Simulation summary

With rSCAN, we obtain for NbTa2Al6 in C222 a density of electronic states g(E) within roughly 0.2 eV on either side of the Fermi level of 0.644 states/eV per atom.
Calculations on MoSSe in P6_3mc (biaxial ε_∥ = +2.25%, (0001) plane) with PET-MAD-S 1.6+D3(BJ) (machine-learned potential) yield an E_strained − E_unstrained of 12.60 meV/atom and a mean biaxial stress (tension positive) of 4.443 GPa.
With GGA-PBEsol, we obtain for ordered PtGe0.5Si0.5 in P2_1/m (biaxial ε_∥ = -1.5%, (010) plane) a cell volume per atom of 15 Å^3/atom.
Calculations on a 2D form of ordered W0.5Mo0.5Te2 with HSE06 yield a conduction band minimum below the vacuum level of 3.5 eV.
With PET-OMAD-S (machine-learned potential), we obtain for cesium silver antimony iodide in P4/mmm a cell volume per atom of 42 Å^3/atom.
With SevenNet-0 (machine-learned potential), we obtain for Cs4HFBr2 in Cmmm a cell volume per atom of 40 Å^3/atom.
With GGA-PBEsol, we obtain for Ag2H2OS in Pm (remark: doubtful) a lattice parameter a of 4.171 Å.
With GGA-PBEsol, we obtain for Li6CSe in P-6m2 (under an applied pressure of 6 GPa) a calculated bandgap energy of 0.0 eV.
With GGA-PBE, we obtain for HfSn3O8 in P-4m2 (under an applied pressure of 4 GPa) a lattice parameter a of 3.576 Å, a c lattice constant of 10.75 Å, a mass density of 8.002 g/cc, a ⟨d_NN⟩ of 2.045 Å, a minimum distance from O to its nearest neighbors of 2.034 Å and a largest O–ligand distance in the first coordination shell of 2.052 Å.
With GGA-PBE, we obtain for β′-AuZn (under an applied pressure of 15 GPa) a density of electronic states g(E) within roughly 0.2 eV on either side of the Fermi level of 0.231 states/eV per atom, a ⟨v_F⟩ of 14.69 10⁵ m/s, an orientationally averaged unscreened plasma frequency of 9.644 eV and a direction-averaged resistivity scaling figure of merit (ρ_0λ) of 8.009 10⁻¹⁶ Ω m².
With RPBE, we obtain for Cd3HgZn2S6 in Cm (under uniaxial strain of +2.4% in the [100] direction) a hole effective mass (harmonic mean over directions) of 0.396 mₑ.
With GGA-PBE, we obtain for chalcopyrite silver aluminum telluride a mass density of 5.152 g/cc, a ⟨d_NN⟩ of 2.699 Å, a lattice parameter a of 6.409 Å, a c lattice constant of 12.24 Å and a mean distance d_avg of the 4 nearest atoms from the Te site of 2.736 Å. In experiments on it, a = 6.309, c = 11.85 Å (chalcopyrite, 298 K).
Calculations on CoNiSi4 in C2/m (+4.5% shear deformation between [010] and [001]) with GGA-PBEsol yield a density of electronic states g(E) within roughly 0.4 eV on either side of the Fermi level of 0.185 states/eV per atom, an E_strained − E_unstrained of 7.355 meV/atom and a tangential stress of 4.059 GPa.
Calculations on Ga6AlAs6Sb in Cm (biaxial ε_∥ = -1.6%, (001) plane) with GGA-PBEsol yield a calculated direct band gap of 0.339 eV.
With GGA-PBE, we obtain for HfZr2SiO8 in P-4m2 (keeping the HfZr2TiO8 lattice) an electron effective mass of 0.37 mₑ.
Calculations on SnPbS2 in Imma with HSEsol (remark: doubtful: it includes the strain energy of another functional's geometry) yield an energy difference ΔE with respect to the P4/mmm ordered configuration of 3.290 meV/atom.
With GGA-PBEsol, we obtain for HfMoN2 in P-3m1 a ⟨v_F⟩ of 3.928 10⁵ m/s.
Calculations on wurtzite Si0.5Ge0.5 with r²SCAN (remark: doubtful: it includes the strain energy of another functional's geometry) yield an E_form of 0.0 eV atom⁻¹.
Calculations on MnFe2Pd3Ni6 in Pmm2 (+2.4% biaxial strain in the (001) plane) with GGA-PBEsol yield a calculated bandgap energy of 0.0 eV.
Calculations on Na6AsPO8 in P23 with GGA-PBEsol yield a calculated bandgap energy of 3.3 eV.
Calculations on Cd3InScO6 in R3m with GGA-PBEsol yield an electron effective mass of 0.15 mₑ.
With LDA, we obtain for potassium hexachlorotellurate in Fm-3m a Voigt–Reuss–Hill shear modulus of 10.14 GPa, an E_Hill of 26.63 GPa, an elastic stiffness constant C11 of 34.12 GPa, an elastic stiffness constant C12 of 18.63 GPa and an elastic stiffness constant C44 of 12.14 GPa.
With LDA, we obtain for tin monoxide in Cmc2_1 (remark: doubtful: it relaxed to a cell whose proportions differ from the given one's by over 8%) a hole effective mass (harmonic mean over directions) of 0.748 mₑ.
Calculations on MgB2Br8 in P-3m1 (under an applied pressure of 8 GPa) with PBE+D3(BJ) yield a mass density of 4.921 g/cc, a ⟨d_NN⟩ of 2.034 Å, a minimum distance from Br to its nearest neighbors of 1.929 Å, a largest Br–ligand distance in the first coordination shell of 2.019 Å and a ΔV/V_0 of -30.55 %.